Simulation summary

Crystal; Case; Theory; Remark; Result
scission of surface-bound RhCl(CO)2 into surface-bound RhCl(CO) and CO on Rh(211) predosed with Al to 5.6 atoms/nm²; 1.07 nm² cell; harmonic transition-state theory on optB88-vdW//rev-vdW-DF2; "the same calculation in rev-vdW-DF2 missed its lab check on clean surfaces' barriers; may be too fast, as any rise to the separated fragments isn't counted"; log10 of the reactive sticking coefficient at 300 °C 0.0
elementary step CH3CH2OH* → CH2CH2OH* + H* on CO-covered Ir(111) with 7.8 preadsorbed CO per nm²; 1.03 nm² cell; harmonic transition-state theory on rev-vdW-DF2; "this method missed its lab check on clean surfaces' barriers; the barrier may be too high, as the path starts above the reactants' lowest state; the layer rearranges into a higher form than its reference, and a lower one may exist"; log10(reaction probability per collision from the gas) at 300 °C, site blocking by the layer ignored -10.5
dissociation of adsorbed CH3CH2I into adsorbed C2H5 and I on the Ru(0001) surface precovered with 1.9 MeCp ligands per nm²; 1.59 nm² cell; harmonic transition-state theory on r2SCAN+rVV10//rev-vdW-DF2; "the same calculation in rev-vdW-DF2 missed its lab check on clean surfaces' barriers; any barrier to entering the layer is left out; further bonds break past the saddle"; log10(reaction probability per collision from the gas) at 300 °C, site blocking by the layer ignored 0.0
reaction Mo(CH2CHCH2)Cp(CO)2* → Mo(CH2CHCH)Cp(CO)2* + H* on Mo(110) precovered with 11.4 O per nm²; 1.75 nm² cell; harmonic transition-state theory on optB88-vdW//rev-vdW-DF2; "the same calculation in rev-vdW-DF2 missed its lab check on clean surfaces' barriers; the layer has a lower arrangement that the search missed; the layer rearranges into a higher form than its reference, and a lower one may exist; may be too fast, as any rise to the separated fragments isn't counted"; log10(reaction probability per collision from the gas) at 300 °C, site blocking by the layer ignored 0.0